## reduced-density amorphous InGaZnO4 (ρ = 5.53 g cm⁻³), O atom (bonded to 3 In and 1 Ga at 1.78 to 2.43 Å), defect-free, melt-quenched sample 3
r2SCAN with semicore states results
remark: such values missed their lab check; a learned potential made the glass
¹⁷O QCC (C_Q): -3.46 MHz